Calculations on Cr2FeB2 (Immm) with r2SCAN meta-GGA yield an imaginary dielectric function ε2 (interband only) at 3 eV of 20 and an imaginary dielectric function ε2 (interband only) at 5 eV of 10. With r2SCAN meta-GGA, we obtain for LaScMgGa (F-43m) an imaginary dielectric function ε2 (interband only) at 3 eV of 16 and an imaginary dielectric function ε2 (interband only) at 5 eV of 4.2. Calculations on SnAl2Zn2 (I4/mmm) with r2SCAN meta-GGA yield an imaginary dielectric function ε2 (interband only) at 3 eV of 11 and an imaginary dielectric function ε2 (interband only) at 5 eV of 1.9. Calculations on Al6GaAg3 (P-3m1) with r2SCAN meta-GGA yield an imaginary dielectric function ε2 (interband only) at 0.5 eV of 145, an imaginary dielectric function ε2 (interband only) at 0.75 eV of 114, an imaginary dielectric function ε2 (interband only) at 1 eV of 87, an imaginary dielectric function ε2 (interband only) at 1.25 eV of 59, an imaginary dielectric function ε2 (interband only) at 1.5 eV of 39 and an imaginary dielectric function ε2 (interband only) at 2 eV of 26. Calculations on Ru5Rh4 (I4/mmm) with r2SCAN meta-GGA yield an imaginary dielectric function ε2 (interband only) at 0.5 eV of 287, an imaginary dielectric function ε2 (interband only) at 0.75 eV of 129, an imaginary dielectric function ε2 (interband only) at 1 eV of 81, an imaginary dielectric function ε2 (interband only) at 1.25 eV of 65, an imaginary dielectric function ε2 (interband only) at 1.5 eV of 56 and an imaginary dielectric function ε2 (interband only) at 2 eV of 40. With r2SCAN meta-GGA, we obtain for Au3Ir3La8N (R-3m) an imaginary dielectric function ε2 (interband only) at 0.5 eV of 66, an imaginary dielectric function ε2 (interband only) at 0.75 eV of 42, an imaginary dielectric function ε2 (interband only) at 1 eV of 29, an imaginary dielectric function ε2 (interband only) at 1.25 eV of 23, an imaginary dielectric function ε2 (interband only) at 1.5 eV of 16 and an imaginary dielectric function ε2 (interband only) at 2 eV of 8.0. With r2SCAN meta-GGA, we obtain for La6Ir2Pt (P-31m) an imaginary dielectric function ε2 (interband only) at 0.5 eV of 64, an imaginary dielectric function ε2 (interband only) at 0.75 eV of 45, an imaginary dielectric function ε2 (interband only) at 1 eV of 31, an imaginary dielectric function ε2 (interband only) at 1.25 eV of 24, an imaginary dielectric function ε2 (interband only) at 1.5 eV of 23 and an imaginary dielectric function ε2 (interband only) at 2 eV of 13. Calculations on Ti2MnCu (P4/mmm) with r2SCAN meta-GGA yield an imaginary dielectric function ε2 (interband only) at 3 eV of 25 and an imaginary dielectric function ε2 (interband only) at 5 eV of 12. With r2SCAN meta-GGA, we obtain for TiCo2Au (P4/mmm) an imaginary dielectric function ε2 (interband only) at 3 eV of 22 and an imaginary dielectric function ε2 (interband only) at 5 eV of 5.4. With r2SCAN meta-GGA, we obtain for Cu2Ca2Ge (C2/c) an imaginary dielectric function ε2 (interband only) at 3 eV of 8.2 and an imaginary dielectric function ε2 (interband only) at 5 eV of 5.8. With r2SCAN meta-GGA, we obtain for Zr5Ge2Te (I4/mcm) an imaginary dielectric function ε2 (interband only) at 0.5 eV of 69, an imaginary dielectric function ε2 (interband only) at 0.75 eV of 31, an imaginary dielectric function ε2 (interband only) at 1 eV of 29, an imaginary dielectric function ε2 (interband only) at 1.25 eV of 26, an imaginary dielectric function ε2 (interband only) at 1.5 eV of 22 and an imaginary dielectric function ε2 (interband only) at 2 eV of 18. With r2SCAN meta-GGA, we obtain for ordered Hf0.75Zr0.25 (P63/mmc) an imaginary dielectric function ε2 (interband only) at 0.5 eV of 15, an imaginary dielectric function ε2 (interband only) at 0.75 eV of 35, an imaginary dielectric function ε2 (interband only) at 1 eV of 45, an imaginary dielectric function ε2 (interband only) at 1.25 eV of 30, an imaginary dielectric function ε2 (interband only) at 1.5 eV of 28 and an imaginary dielectric function ε2 (interband only) at 2 eV of 27. Calculations on SnEu2S4 (Pbam) with r2SCAN+rVV10 yield an imaginary dielectric function ε2 (interband only) at 0.5 eV of 24, an imaginary dielectric function ε2 (interband only) at 0.75 eV of 8.7, an imaginary dielectric function ε2 (interband only) at 1 eV of 2.9, an imaginary dielectric function ε2 (interband only) at 1.25 eV of 0.67, an imaginary dielectric function ε2 (interband only) at 1.5 eV of 0.65 and an imaginary dielectric function ε2 (interband only) at 2 eV of 1.3. With r2SCAN meta-GGA, we obtain for Nb5Cr4Fe (P4/mmm) an imaginary dielectric function ε2 (interband only) at 3 eV of 26 and an imaginary dielectric function ε2 (interband only) at 5 eV of 17. Calculations on Y4BSe2S (I-4m2) with r2SCAN meta-GGA yield an imaginary dielectric function ε2 (interband only) at 3 eV of 6.1 and an imaginary dielectric function ε2 (interband only) at 5 eV of 5.6. Calculations on CuAgS4 (P2/c) with r2SCAN meta-GGA yield an imaginary dielectric function ε2 (interband only) at 3 eV of 3.6 and an imaginary dielectric function ε2 (interband only) at 5 eV of 4.8. Calculations on AlPd4Si (Pnma) with r2SCAN meta-GGA yield an imaginary dielectric function ε2 (interband only) at 0.5 eV of 83, an imaginary dielectric function ε2 (interband only) at 0.75 eV of 32, an imaginary dielectric function ε2 (interband only) at 1 eV of 18, an imaginary dielectric function ε2 (interband only) at 1.25 eV of 16, an imaginary dielectric function ε2 (interband only) at 1.5 eV of 19 and an imaginary dielectric function ε2 (interband only) at 2 eV of 19. With r2SCAN meta-GGA, we obtain for ZnHgF5 (C2/c) an imaginary dielectric function ε2 (interband only) at 3 eV of 0.57 and an imaginary dielectric function ε2 (interband only) at 5 eV of 0.27. Calculations on Ni15Ca5B4 (P63/mmc) with r2SCAN meta-GGA yield an imaginary dielectric function ε2 (interband only) at 0.5 eV of 84, an imaginary dielectric function ε2 (interband only) at 0.75 eV of 62, an imaginary dielectric function ε2 (interband only) at 1 eV of 39, an imaginary dielectric function ε2 (interband only) at 1.25 eV of 31, an imaginary dielectric function ε2 (interband only) at 1.5 eV of 26 and an imaginary dielectric function ε2 (interband only) at 2 eV of 18. Calculations on Pd7As2Se2 (C2/m) with r2SCAN meta-GGA yield an imaginary dielectric function ε2 (interband only) at 0.5 eV of 61, an imaginary dielectric function ε2 (interband only) at 0.75 eV of 50, an imaginary dielectric function ε2 (interband only) at 1 eV of 37, an imaginary dielectric function ε2 (interband only) at 1.25 eV of 28, an imaginary dielectric function ε2 (interband only) at 1.5 eV of 24 and an imaginary dielectric function ε2 (interband only) at 2 eV of 16. Calculations on La3IrPt2Zn3 (P-62m) with r2SCAN meta-GGA yield an imaginary dielectric function ε2 (interband only) at 0.5 eV of 90, an imaginary dielectric function ε2 (interband only) at 0.75 eV of 54, an imaginary dielectric function ε2 (interband only) at 1 eV of 43, an imaginary dielectric function ε2 (interband only) at 1.25 eV of 33, an imaginary dielectric function ε2 (interband only) at 1.5 eV of 23 and an imaginary dielectric function ε2 (interband only) at 2 eV of 11. Calculations on Ga4Zn3AuBa2 (P-4m2) with r2SCAN meta-GGA yield an imaginary dielectric function ε2 (interband only) at 3 eV of 11 and an imaginary dielectric function ε2 (interband only) at 5 eV of 6.0. Calculations on NiP (Pbca) with r2SCAN meta-GGA yield an imaginary dielectric function ε2 (interband only) at 0.5 eV of 53, an imaginary dielectric function ε2 (interband only) at 0.75 eV of 61, an imaginary dielectric function ε2 (interband only) at 1 eV of 43, an imaginary dielectric function ε2 (interband only) at 1.25 eV of 34, an imaginary dielectric function ε2 (interband only) at 1.5 eV of 24 and an imaginary dielectric function ε2 (interband only) at 2 eV of 23. Calculations on Ir5YSi2 (Immm) with r2SCAN meta-GGA yield an imaginary dielectric function ε2 (interband only) at 3 eV of 14 and an imaginary dielectric function ε2 (interband only) at 5 eV of 8.1.